Calculated properties

rVV10 gives a sheet of TaWReS6 (Cm) (2 layers) a computed minimum direct band gap of 1.190 eV.
MACE-MPA-0 (machine-learned potential) gives Mo2WPt6CuNi2 (Cmmm) a formation energy per atom of -0.23 eV/atom.
N12-SX predicts that Ba2OsH6 (Fm-3m) has a computed minimum direct band gap of 3.460 eV.
r²SCAN predicts that monoclinic Co-Pd compound CoPd₂ (C2/m, monoclinic) has a cell volume per atom of 13.9 Å³ per atom.
r2SCAN+rVV10 gives tetragonal neodymium ruthenium germanide NdRu₂Ge₂ (I4/mmm, tetragonal) (remark: doubtful: it includes the strain energy of another functional's geometry) a formation energy per atom of -0.72 eV/atom.
HSE06 predicts that Ti3MoC4 (R-3m) has a computed E_gap of 0.00 eV.
vdW-DF-C09 gives As_S in orthorhombic LuSBr (Pmmn, orthorhombic) (substitution level 1/8) (remark: doubtful: it includes the strain energy of another functional's geometry) an energy of substitution of 3.54 eV.
r²SCAN predicts that orthorhombic Hf-Ru-Ni-Zn compound HfRuNiZn (Pmmm, orthorhombic) has a formation energy per atom of -0.46 eV/atom.
r²SCAN predicts that Sr2ZnPAs (P21/m) has a cell volume per atom of 27.8 Å³ per atom.
HISS predicts that tetragonal dysprosium osmium silicide DyOs₂Si₂ (I4/mmm, tetragonal) has a mean density of states in a window of roughly ±0.4 eV centred on E_F of 0.748 states/eV per atom, a spin polarization near the Fermi level of -50.30 % and a max. atomic spin moment m_s of 4.684 Bohr magnetons.
PBEsol+SOC gives a (101) film of NbIr (about 9 Å thick, with V for the outermost Nb) a mean density of states in a window of roughly ±0.2 eV centred on E_F of 1.156 states/eV per atom, a max. atomic spin moment m_s of 0.924 Bohr magnetons and a largest orbital moment magnitude on any atom of 0.016 Bohr magnetons.
SCAN+rVV10 gives neutral Va_Nb in tetragonal Nb-V-Fe compound NbVFe₂ (P4/mmm, tetragonal) (32 atoms per supercell) (remark: doubtful) a mean density of states in a window of roughly ±0.4 eV centred on E_F of 0.865 states/eV per atom, a spin polarization near the Fermi level of 4.97 %, a net spin magnetic moment per cell of 17.91 Bohr magnetons and a max. atomic spin moment m_s of 2.385 Bohr magnetons.
PET-MAD-S 1.6+D3(BJ) (machine-learned potential) gives monoclinic LaGaTeS (Pm, monoclinic) a formation energy per atom of -1.45 eV/atom.
PBEsol predicts that O substituting for N in La3ZnN (R-3c) (1 in 6) has an energy of substitution of -2.91 eV.
r2SCAN+D3(BJ) predicts that orthorhombic InAl₄P₄Sb (Imm2, orthorhombic) has a directional harmonic mean hole mass ⟨1/m_h*⟩⁻¹ of 0.337 m_e.
HSE06 predicts that the (110) facet of rocksalt gallium(II) telluride (6.1 Å thick) has a computed E_gap of 0.00 eV. As measured, bulk GaTe (layered, C2/m) has a band gap of 1.8 eV (0 K).
PBEsol gives the (110) surface of TiTaW2 (F-43m) (11.2 Å film) a mean density of states in a window of roughly ±0.2 eV centred on E_F of 1.102 states/eV per atom.
SevenNet-l3i5+D3(BJ) (machine-learned potential) predicts that monoclinic Li₂GeSO₂ (Cc, monoclinic) (remark: doubtful: it includes the strain energy of another functional's geometry) has an enthalpy of mixing ΔH_mix from the Imm2 end members Li₂GeO₃ and Li₂GeS₃ of 100.5 meV atom⁻¹.
PBEsol gives a (110)-oriented film of Ir-Rh-Zn-Sn compound IrRhZnSn (thickness ~9 Å, Pt replacing the outermost Ir atoms) a ⟨d_NN⟩ of 2.632 Å, a thickness d from the bottommost to the topmost atom of 7.110 Å and a substituent–host nearest-neighbor distance in the film of 2.595 Å.
MACE-MPA-0 (machine-learned potential) predicts that the (112̄0) facet of hexagonal vanadium monosulfide (VS) (P6̄m2, hexagonal) (6.2 Å thick) has a specific surface energy of 1.01 J m⁻².
HSEsol gives Cl_N (site 2 of 7) in monoclinic hafnium zirconium titanium nitride HfZr₅TiN₇ (Cm, monoclinic) (substitution level 1/21) a mean density of states in a window of roughly ±0.4 eV centred on E_F of 0.298 states/eV per atom.
SCAN+rVV10 predicts that neutral Sc_Mn in orthorhombic scandium manganese aluminum sulfide ScMnAlS₄ (Imma, orthorhombic) (28 atoms per supercell) (remark: doubtful: the moment doesn't fit the electron count, so bands are partly filled on this k-mesh) has a computed HOMO-LUMO gap of 0.000 eV.
r²SCAN gives trigonal Ca₂H₃Br (P3̄m1, trigonal) a formation energy per atom of -1.12 eV/atom.
PBEsol gives Mn_Ni (site 2 of 5) in tetragonal nickel tin antimonide Ni₁₂Sn₃Sb (P4/mmm, tetragonal) (Mn doping level: 4.17%) a mean density of states in a window of roughly ±0.4 eV centred on E_F of 0.696 states/eV per atom, a spin polarization near the Fermi level of -6.71 %, a net spin magnetic moment per cell of 2.615 Bohr magnetons and a max. atomic spin moment m_s of 2.680 Bohr magnetons.
HSE06 predicts that the (11-20) surface of SrGa5 (P6/mmm) (4.6 Å film) (remark: doubtful) has a mean density of states in a window of roughly ±0.2 eV centred on E_F of 0.328 states/eV per atom.
r²SCAN predicts that the (100) facet of marcasite-type nickel diselenide (Pnnm, orthorhombic) (7.3 Å thick) has a mean density of states in a window of roughly ±0.2 eV centred on E_F of 0.816 states/eV per atom.
r2SCAN+D3(BJ)-ATM gives Ga substituting for Ge in Sc2V2GeSi (P4mm) (1 in 4) a mean density of states in a window of roughly ±0.4 eV centred on E_F of 0.651 states/eV per atom, a spin polarization near the Fermi level of 14.83 %, a net spin magnetic moment per cell of 4.107 Bohr magnetons and a max. atomic spin moment m_s of 0.245 Bohr magnetons.
HISS gives the (100) surface of GeSi3 (Pmmn) (9.7 Å film, hydrogen-capped) a computed minimum direct band gap of 1.987 eV.
r²SCAN gives neutral Vac_Ag in orthorhombic scandium silver tin sulfide ScAgSnS₄ (Imma, orthorhombic) (28 atoms per supercell) an average nearest-neighbor outward relaxation at the defect site of -0.058 Å and a maximum host-atom displacement of 0.074 Å.
BLYP gives IrPtGe2 (P21/m) (remark: doubtful: it includes the strain energy of another functional's geometry) a formation energy per atom of -0.27 eV/atom.
PBEsol predicts that the (110) facet of tetragonal Pt-Ni compound PtNi₄ (I4/m, tetragonal) (8.0 Å thick) has a specific surface energy of 2.66 J m⁻².
rev-vdW-DF2 predicts that neutral Ta_Pt in trigonal tantalum tin platinum selenide TaSn₂Pt₂Se₁₀ (P3̄m1, trigonal) (45 atoms per supercell) has a mean density of states in a window of roughly ±0.4 eV centred on E_F of 0.278 states/eV per atom.